Simulation summary

Compound	Method	Total magnetic moment per atom [Bohr magnetons per atom]
B2 TiAu	LDA	0.14